## NbSn2TaTe4 in P-6m2
HSE06 results
calculated Eg^SOC: 0.00 eV